Calculated properties

formula; symmetry; theory; remark; top optical phonon [cm-1]
rhombohedral ZnCSe3; R-3c; MACE-MPA-0+D3(BJ) (machine-learned potential); without LO-TO splitting; 680